Computed values

HSE06 run on CdS (P63/mmc) finished: theoretical E_gap = 1.63 eV; vs experiment: CdS (phase not stated): band gap 2.4 eV (bulk macrocrystals)